{"formula": "In2AgCa3", "sg": "P4/mmm, no. 123", "case": "(110) surface, film thickness 7.8 Å", "xc": "PET-OMAD-S (machine-learned potential)", "surface energy σ [J/m²]": 0.6}
{"formula": "Zr3CoBi", "sg": "P21/m", "case": "(100) surface, 13.5 Å film", "xc": "MS-B86bl", "remark": "doubtful: it includes the strain energy of another functional's geometry", "surface energy σ [J/m²]": 1.1}
{"formula": "barite-type KBF4", "case": "(010) surface, film thickness 8.2 Å", "xc": "r2SCAN+rVV10", "surface energy σ [J/m²]": 0.3}
{"formula": "InCuLu", "sg": "P-62m, no. 189", "case": "(10-10) surface, film thickness 12.6 Å", "xc": "BEEF-vdW", "remark": "doubtful: it includes the strain energy of another functional's geometry", "surface energy σ [J/m²]": 1.3}
{"formula": "ZnLaPS", "sg": "R-3m, no. 166", "case": "(11-20) surface, film thickness 6.5 Å", "xc": "HSE06", "surface energy σ [J/m²]": 0.6}
{"formula": "Ti3Co5Al2", "sg": "P4/mmm", "case": "(110) surface, 8.2 Å film", "xc": "PBEsol", "surface energy σ [J/m²]": 2.0}
{"formula": "In7Ir2Ca", "sg": "I4/mmm, no. 139", "case": "(100) surface, film thickness 4.6 Å", "xc": "PBEsol", "surface energy σ [J/m²]": 0.9}
{"formula": "MgCaSb", "sg": "I4/mmm, no. 139", "case": "(100) surface, film thickness 6.6 Å", "xc": "MS-PBEl", "remark": "doubtful: it includes the strain energy of another functional's geometry", "surface energy σ [J/m²]": 0.8}
{"formula": "ordered HfTa0.5Nb0.5Ge", "sg": "Immm, no. 71", "case": "(001) surface, film thickness 7.3 Å", "xc": "r2SCAN+SOC", "remark": "doubtful: it includes the strain energy of another functional's geometry", "surface energy σ [J/m²]": 1.8}
{"formula": "MgLaGa2Al", "sg": "I-4m2", "case": "(100) surface, 8.6 Å film", "xc": "MACE-MPA-0 (machine-learned potential)", "surface energy σ [J/m²]": 1.0}
{"formula": "AuTi2", "sg": "I4/mmm, no. 139", "case": "(001) surface, film thickness 22.3 Å", "xc": "HSE06", "remark": "doubtful: it includes the strain energy of another functional's geometry", "surface energy σ [J/m²]": 3.2}
{"formula": "CsIF", "sg": "I4/mmm, no. 139", "case": "(101) surface, film thickness 8.5 Å", "xc": "optB86b-vdW", "remark": "doubtful: it includes the strain energy of another functional's geometry", "surface energy σ [J/m²]": 0.2}
{"formula": "Zn3RuHf4", "sg": "P4/mmm, no. 123", "case": "(110) surface, film thickness 11.5 Å", "xc": "PET-OMAD-S (machine-learned potential)", "surface energy σ [J/m²]": 1.9}
{"formula": "Nb3PdS6", "sg": "R-3", "case": "(11-20) surface, 5.8 Å film", "xc": "r2SCAN+D3(BJ)", "surface energy σ [J/m²]": 0.7}
{"formula": "Co3Hf2Si4", "sg": "P21/c, no. 14", "case": "(001) surface, film thickness 9.6 Å", "xc": "PBEsol", "surface energy σ [J/m²]": 2.5}
{"formula": "HgCaSrAs2", "sg": "Cmc21, no. 36", "case": "(100) surface, film thickness 8.7 Å", "xc": "r2SCAN", "surface energy σ [J/m²]": 0.9}